Within LAK on r²SCAN geometries, Si₃Ge (P-4m2) doped with indium to 3.8×10²⁰ cm⁻³ (3.12% of the germanium sites) (non-SOC calculation, ordered alloy host at its undoped r2SCAN lattice constants, periodic neutral impurity array) (remark: not checked against measurements) is found to have an energy of the conduction valley at 0.33 of the way from Γ to Z relative to the band edge (undoped host) of 0.156 eV and a change on doping in the energy of the conduction valley at 0.33 of the way from Γ to Z relative to the band edge of -0.001 eV.